We ran HSE06 on v_{Mg} in MgZn2Te3 (Cc, monoclinic) (remark: further charges may be stable) and found that its (2−/−) charge transition level above the VBM is 0.78 eV and its (2−/−) charge transition level below the CBM is 1.81 eV. When Al_{Si} in gittinsite (CaZrSi2O7) is calculated with HSE06, the (−/0) charge transition level above the VBM is 1.11 eV and the (−/0) charge transition level below the CBM is 5.48 eV.